DFT (PBEsol) predicts that an ordered Cd0.8Hg0.2S0.2Se0.8(11-20) slab (R3m, rhombohedral) (d_slab = 8.6 Å) has an ionization potential of 5.65 eV.